V2Mo2C3 [C2/m], platinum dissolved at low concentration; r2SCAN; enthalpy of solution of Pt: 1.86 eV; Pt dissolution enthalpy under solute-saturated conditions: 2.47 eV; lattice volume change per dissolved platinum atom: 0.4 Å3
NiRhSb6 [C2/m]; r2SCAN; mean atomic volume: 24.8 Å^3/atom
Cd2ZnTe2Se [Cmc21]; NEVPT2; position of the ⁴A_2(⁴F) → ⁴T_1(⁴F) band of Co²⁺: 0.684 eV; energy of the ⁴T_1(⁴P) absorption band of Co²⁺: 2.25 eV
LiNi5Ge3 [P63/mcm]; r2SCAN; volumetric mass density: 8.13 g cm⁻³; decomposition energy ΔEd (compound minus competing phases): 49 meV per atom; atomisation energy per atom: 4.30 eV/atom; density of states at the Fermi level: 0.49 per eV per atom